compound; symmetry; method; occupation n_4d per Mo atom; occupation n_4p per Br atom; centroid of the occupied Br 4p PDOS (E_VBM = 0) [eV]; occupation n_3p per Cl atom; centroid of the occupied Cl 3p PDOS (E_VBM = 0) [eV]
MoBrCl3; P-1; r2SCAN+U+rVV10; 4.5; 5.2; -2.51; 5.3; -2.51